the aqueous equilibrium [Ge(OH)4] + C6H6O2 ⇌ [Ge(C6H4O2)(OH)2(H2O)] + H2O, ligand, in any protonation state: catecholate by DLPNO-CCSD(T)/CBS//B3LYP-D4 plus ωB97M-V/SMD solvation with no outer waters (remark: not checked against measurements, and ωB97M-V/SMD's mean absolute error on binding constants is 8.1 log units) → log Keq at 25 °C -2.7
reaction [SbF(OH)3]⁻ + HF ⇌ [SbF2(OH)2]⁻ + H2O in aqueous solution by r2SCAN-D4/SMD//B3LYP-D4 with 12 explicit outer waters (remark: not checked against measurements, and ωB97M-V/SMD's mean absolute error on binding constants is 1.8 log units) → log Keq at 25 °C 5.0